DFT results

Task: estimate the r²SCAN+rVV10 result for SnCu₂Tl₂Te₄ (Ibam, #72).
Answer: calculated density 7.26 g/cc, E_hull (compound itself excluded from the hull) 54 meV per atom, crystal binding energy relative to isolated atoms 3.13 eV per atom and Fermi-level density of states 0.23 per eV per atom